DFT results

According to PBE+D3(BJ), W4S5Te3 (space group Pm) (at 4 GPa) has a hole effective mass m_h* harmonically averaged over directions of 1.063 m0.

According to LDA, CdSnO2 (space group Cm) (fixed SnGeO2 cell) has a hole effective mass m_h* harmonically averaged over directions of 0.871 m0.

According to mBJ, Be2RbBO3F2 (space group R32) (uniaxially strained by -2% along [0001]) has a hole effective mass m_h* harmonically averaged over directions of 3.817 m0.

At the r2SCAN level, GaBiS2Te (space group Imm2) shows a hole effective mass m_h* harmonically averaged over directions of 1.365 m0.

At the PBE level, In2Sc2YN5 (space group R3m) (uniaxially strained by -0.75% along [11-20]) shows a hole effective mass m_h* harmonically averaged over directions of 0.416 m0.

At the PBEsol level, Nb2KRbO6 (space group P4/mmm) (uniaxially strained by -0.8% along [001]) (remark: doubtful) shows a hole effective mass m_h* harmonically averaged over directions of 1.412 m0.

At the r2SCAN level, Ga4PAs3 (space group Amm2) (+3% biaxial strain parallel to (001), zero out-of-plane strain) shows a hole effective mass m_h* harmonically averaged over directions of 0.103 m0, a strain-induced change in total energy of 20.27 meV/atom and a direction-averaged in-plane stress σ_ip (positive for tension) of 4.584 GPa.

According to PBE+D4, Ag2HOI (space group Pnma) has a hole effective mass m_h* harmonically averaged over directions of 1.465 m0.

At the PBE+D3(BJ) level, InGaS2 (space group R3m) shows a hole effective mass m_h* harmonically averaged over directions of 0.314 m0, a G_VRH of 19.78 GPa, a Hill-averaged Young's modulus of 49.12 GPa, an elastic modulus C11 of 90.21 GPa and an elastic modulus C12 of 25.96 GPa.

At the PBE level, NbLuLa2O7 (space group Ama2) shows a hole effective mass m_h* harmonically averaged over directions of 1.492 m0.

According to PBE, CdPbSeTe (space group P3m1) has a hole effective mass m_h* harmonically averaged over directions of 0.547 m0.

According to GLLB-SC, AlB3N4 (space group Pm) (-2% uniaxial strain along [100]) (remark: doubtful) has a hole effective mass m_h* harmonically averaged over directions of 1.140 m0.